First-principles data

Within WC, trigonal PNO (space group P32, #145) (remark: doubtful: it includes the strain energy of another functional's geometry) is found to have a relative energy E_rel (reference: I212121 structure) of 30.69 meV/atom.